Simulation summary

LDA gives trigonal Nb₆Si₃S₃TeSe₂ (P31m, No. 157) (remark: doubtful: it includes the strain energy of another functional's geometry) an energy of mixing from Nb2SiSTe and Nb2SiSSe in the P3m1 structure of 0.274 meV/atom.